First-principles data

1. MgZn2-type Mn2Th: r²SCAN C11 129 GPa, C12 30.2 GPa, C13 24.1 GPa, C33 133 GPa, C44 45.9 GPa
2. cubic CaIn3Pt2 (space group Pn-3m, #224): r²SCAN C11 125 GPa, C12 63.5 GPa, C44 12.7 GPa
3. trigonal K4MnMo4O15 (space group P-3, #147): r2SCAN+U C15 1.1 GPa
4. monoclinic MnSe4SrY (space group P21/m, #11): r2SCAN+rVV10 C44 21.4 GPa, C55 26.7 GPa, C66 5.8 GPa, C15 -6.5 GPa, C25 -2.0 GPa, C35 5.3 GPa